When the gas-phase oxygen transfer Ru(tmm)(CO)2 + N2O → RuO(tmm)(CO)2 + N2 (tmm: trimethylenemethane) is calculated with ωB97X-D3(BJ) (remark: a species has a lower, rearranged form), the Ru-O distance (new bond, first product) is 1.81 angstrom, the Ru–O Mayer bond order in the first product (new bond) is 1.39 and the first product's Hirshfeld charge on ruthenium is 0.40 e.